Simulation summary

Within RS-DDH, copper metasilicate (CuSiO3) in Pmma, #51 (under biaxial strain of -0.5% in the (001) plane) (remark: not the ground state) is found to have a maximum site-projected spin moment of 0.779 Bohr magnetons. Within evGW0@PBEsol, CsAuZnTe2 in Cmme, #67 is found to have a theoretical energy gap of 2.3 eV.